First-principles data

In4MnPbS8 (R3m, no. 160) by DFT (r2SCAN) => net magnetization 0.0 μ_B/atom
Eu2AlTiO6 (P21/c) by DFT (r2SCAN) => net magnetization 1.3 μ_B/atom
Fe2Si3Y (Cmcm, no. 63) by DFT (r2SCAN) => net magnetization 0.0 μ_B/atom
Ir4MgTi3 (R-3m, no. 166) by DFT (r2SCAN) => net magnetization 0.2 μ_B/atom
Cl6CuIrRb (C2, no. 5) by r²SCAN+rVV10 => net magnetization 0.1 μ_B/atom
CeF6Pd (P-31c, no. 163) by DFT (r2SCAN) => net magnetization 0.0 μ_B/atom
Ba5PdN (C2/c) by DFT (r2SCAN) => net magnetization 0.0 μ_B/atom
FeNiSb4 (P2/m) by DFT (r2SCAN) => net magnetization 0.0 μ_B/atom